DFT results

- Fe2GaTi (P4/mmm): LDA (remark: doubtful) spin polarisation near the Fermi level -35.82 %